DFT results

## low-density a-InGaZnO4 (ρ = 5.24 g/cm³), Ga atom (bonded to 4 O; 3.65 Å from the defect) at interstitial H (charge +1; as a hydroxyl; nearest metals Zn at 2.4 Å, In at 2.6 Å, Zn at 2.6 Å, Zn at 2.8 Å and In at 2.9 Å)
DFT-r2SCAN results
remark: not checked against measurements; a learned potential made the glass; without the cell's charged background, about 0.2 eV higher per unit of positive charge; with the core hole its sign may differ
Ga 1s XPS binding energy shift (initial-state approximation) referenced to the mean of all Ga sites in the defect-free film: 0.38 eV
Ga 1s binding energy shift without final-state effects, relative to the same atom in the absence of the defect: 0.10 eV

## a-In-Ga-O (cation ratio In:Ga = 1:2), Ga atom (bonded to 4 O; 3.42 Å from the defect) at an O vacancy holding one H (charge -1; as H on metal; the missing O was bonded to 2 In and 1 Ga; nearest metals Ga at 1.5 Å, In at 2.0 Å, In at 2.4 Å, Ga at 3.0 Å and Ga at 3.4 Å)
DFT-r2SCAN results
remark: not checked against measurements; a learned potential made the glass; metals trap two of the electrons, and in HSE06 such forms are almost never as stable as charge +1; without the cell's charged background, about 0.2 eV higher per unit of positive charge; with the core hole its sign may differ
Ga 1s XPS binding energy shift (initial-state approximation) referenced to the mean of all Ga sites in the defect-free film: 0.20 eV
Ga 1s binding energy shift without final-state effects, relative to the same atom in the absence of the defect: -0.06 eV

## amorphous Ga2O3, Ga atom (bonded to 4 O; 3.91 Å from the defect) at interstitial H (charge -1; as a hydroxyl; nearest metals Ga at 2.0 Å, Ga at 2.5 Å, Ga at 2.5 Å, Ga at 3.1 Å and Ga at 3.7 Å)
DFT-r2SCAN results
remark: not checked against measurements; a learned potential made the glass; metals trap two of the electrons, and in HSE06 such forms are almost never as stable as charge +1; without the cell's charged background, about 0.2 eV higher per unit of positive charge; with the core hole its sign may differ
Ga 1s XPS binding energy shift (initial-state approximation) referenced to the mean of all Ga sites in the defect-free film: -0.07 eV
Ga 1s binding energy shift without final-state effects, relative to the same atom in the absence of the defect: -0.13 eV

## amorphous In-Ga-Zn oxide (In:Ga:Zn = 1:3:2), Ga atom (bonded to 4 O; 3.39 Å from the defect) at interstitial H (charge -1; as H on metal; nearest metals Zn at 1.7 Å, Zn at 1.7 Å, Zn at 2.4 Å, Zn at 3.1 Å and In at 3.1 Å)
DFT-r2SCAN results
remark: not checked against measurements; a learned potential made the glass; usually not the lowest form at this charge; without the cell's charged background, about 0.2 eV higher per unit of positive charge; with the core hole its sign may differ
Ga 1s XPS binding energy shift (initial-state approximation) referenced to the mean of all Ga sites in the defect-free film: 0.25 eV
Ga 1s binding energy shift without final-state effects, relative to the same atom in the absence of the defect: 0.12 eV